Calculated properties

compound; symmetry; functional; result; experiment
Ge3Nb12Sn; Fm-3; DFT-r2SCAN; "calculated density 8.63 g cm⁻³; signed distance to the hull of all other phases (positive above) 39 meV/atom; cohesion energy 6.06 eV/atom; N(EF) 1.35 per eV per atom"; -
GaPdY; Pnma; DFT-r2SCAN; "calculated density 7.49 g cm⁻³; signed distance to the hull of all other phases (positive above) -44 meV/atom; cohesion energy 4.63 eV/atom; N(EF) 0.56 per eV per atom"; -
LaBr; P-6m2; r2SCAN+rVV10; "calculated density 6.27 g cm⁻³; cohesion energy 4.40 eV/atom; N(EF) 0.468 per eV per atom"; -
AlLi4Zn; P3m1; DFT-r2SCAN; "calculated density 2.09 g cm⁻³; signed distance to the hull of all other phases (positive above) 6 meV/atom; cohesion energy 2.05 eV/atom; N(EF) 0.31 per eV per atom"; -
MgPt5Se; P4/mmm; DFT-r2SCAN; "calculated density 15.77 g cm⁻³; signed distance to the hull of all other phases (positive above) 115 meV/atom; cohesion energy 5.03 eV/atom; N(EF) 0.33 per eV per atom"; -
BrFTl2; I4/mcm; rev-vdW-DF2; "calculated density 7.59 g cm⁻³; signed distance to the hull of all other phases (positive above) 38 meV/atom"; -
Li2BiSb; P4/mmm; DFT-r2SCAN; "calculated density 6.28 g cm⁻³; signed distance to the hull of all other phases (positive above) 71 meV/atom; cohesion energy 2.42 eV/atom; N(EF) 0.32 per eV per atom"; -
Cl2RbTl; P4/mmm; r2SCAN+rVV10; "calculated density 4.48 g cm⁻³; signed distance to the hull of all other phases (positive above) 19 meV/atom; cohesion energy 3.18 eV/atom"; -
BiPd2Pr; Fm-3m; DFT-r2SCAN; "calculated density 10.70 g cm⁻³; N(EF) 0.317 per eV per atom"; -
CsPt4Si4; I422; DFT-r2SCAN; "calculated density 10.03 g cm⁻³; signed distance to the hull of all other phases (positive above) 11 meV/atom; cohesion energy 5.33 eV/atom; N(EF) 0.14 per eV per atom"; -
Li2MgSnTe4; I-4; DFT-r2SCAN; "calculated density 4.18 g cm⁻³; signed distance to the hull of all other phases (positive above) -13 meV/atom; cohesion energy 2.95 eV/atom"; -
KMo3Te9; Cm; r2SCAN+rVV10; "calculated density 6.19 g cm⁻³; signed distance to the hull of all other phases (positive above) 104 meV/atom; cohesion energy 3.46 eV/atom; N(EF) 0.20 per eV per atom"; -
AlCa2Pt2; C2/c; DFT-PBEsol; "calculated density 7.91 g cm⁻³; N(EF) 0.38 per eV per atom"; -
InPS4; I-4; DFT-r2SCAN; calculated density 3.03 g cm⁻³; density 3.177 g/cm³ (tetragonal, calculated from X-ray cell)
F6Mg2NaRb; R3; DFT-r2SCAN; "calculated density 3.57 g cm⁻³; cohesion energy 4.54 eV/atom"; -
Cl4O3Ta2; C2/m; r2SCAN+D4; "calculated density 4.61 g cm⁻³; signed distance to the hull of all other phases (positive above) 4 meV/atom"; -
AcBIr; Cmce; DFT-r2SCAN; "calculated density 11.62 g cm⁻³; signed distance to the hull of all other phases (positive above) 39 meV/atom; cohesion energy 6.30 eV/atom; N(EF) 0.32 per eV per atom"; -
F12Hg6OSb2; P1; DFT-r2SCAN; "calculated density 7.05 g cm⁻³; signed distance to the hull of all other phases (positive above) 47 meV/atom; cohesion energy 2.76 eV/atom"; -
Bi3Pt2Rh; P3m1; r2SCAN+D4; "calculated density 13.23 g cm⁻³; signed distance to the hull of all other phases (positive above) 210 meV/atom; N(EF) 0.45 per eV per atom"; -
B2K3Pd7; R-3m; DFT-r2SCAN; "calculated density 6.93 g cm⁻³; signed distance to the hull of all other phases (positive above) -24 meV/atom; cohesion energy 3.86 eV/atom; N(EF) 0.23 per eV per atom"; -
Bi2In2Se3Te2; R-3m; r2SCAN+rVV10; "calculated density 6.63 g cm⁻³; signed distance to the hull of all other phases (positive above) 50 meV/atom; cohesion energy 3.04 eV/atom"; -
C2CoYb; Amm2; DFT-r2SCAN; "calculated density 9.09 g cm⁻³; signed distance to the hull of all other phases (positive above) -49 meV/atom; cohesion energy 5.77 eV/atom; N(EF) 0.44 per eV per atom"; -
GeNa2Ni2Si; P4mm; DFT-PBEsol; "calculated density 4.11 g cm⁻³; N(EF) 0.35 per eV per atom"; -
NaTe; P63/mmc; DFT-r2SCAN; "calculated density 3.87 g cm⁻³; signed distance to the hull of all other phases (positive above) 32 meV/atom; cohesion energy 2.51 eV/atom; N(EF) 0.46 per eV per atom"; -
BC4N4Tl; I-4m2; DFT-r2SCAN; "calculated density 2.77 g cm⁻³; signed distance to the hull of all other phases (positive above) 514 meV/atom; cohesion energy 5.56 eV/atom"; BC4N4Tl (tetragonal, I41/a): density 2.895 g/cm³ (calculated from X-ray cell)
GaGeSr; P-6m2; DFT-r2SCAN; "calculated density 5.14 g cm⁻³; signed distance to the hull of all other phases (positive above) 21 meV/atom; cohesion energy 3.45 eV/atom; N(EF) 0.34 per eV per atom"; -
AlNdSi; I41md; DFT-r2SCAN; "calculated density 5.09 g cm⁻³; signed distance to the hull of all other phases (positive above) -69 meV/atom; N(EF) 0.06 per eV per atom"; -
CuHfInS3; Cmcm; DFT-PBE; "calculated density 5.87 g cm⁻³; signed distance to the hull of all other phases (positive above) 17 meV/atom; cohesion energy 4.52 eV/atom"; -
CaCl2-type Br2Ca; Pnnm; rev-vdW-DF2; calculated density 3.44 g cm⁻³; density 3.35 g/cm³ (298 K)
AsInTeZn; Pmn21; r2SCAN+rVV10; "calculated density 5.65 g cm⁻³; signed distance to the hull of all other phases (positive above) 8 meV/atom; cohesion energy 2.91 eV/atom"; -
WSi2P4; R3m; r2SCAN+rVV10; "calculated density 4.64 g cm⁻³; signed distance to the hull of all other phases (positive above) -9 meV/atom; cohesion energy 4.89 eV/atom"; -
Na2ZnSiS4; I-4; DFT-PBEsol; calculated density 2.56 g cm⁻³; -